Simulation summary

HSE06 on r²SCAN geometries gives Si [Fd-3m, #227] (in shear on (111) along [1-10], other stresses relaxed) (remark: the same calculation in r2SCAN missed its lab check; a rough estimate, from a coarse k-mesh) an ideal shear strength (estimated at the r2SCAN peak strain) of 10.1 GPa.
RPBE gives Ge [Fd-3m, #227] (under a constant hydrostatic tension of 2 GPa, in shear on (111) along [11-2], other stresses relaxed, stress and strain counted from the hydrostatic state) (remark: not checked against measurements) an ideal shear strength (ISS) taken as the first peak in true stress of 5.05 GPa and a γ_eng at τ_peak of 28 %.
DFT (r2SCAN) predicts that an ordered alloy with B on 1 of 6 Al sites in AlN [P63mc] (wurtzite structure, neutral Al5BN6 cell of symmetry P31m, in shear on (10-10) along [-12-10], other stresses relaxed) (remark: not checked against measurements; earlier instabilities weren't tested; the crystal gives way abruptly) has an ideal shear strength (ISS) taken as the first peak in true stress of 20.5 GPa and a γ_eng at τ_peak of 20.1 %.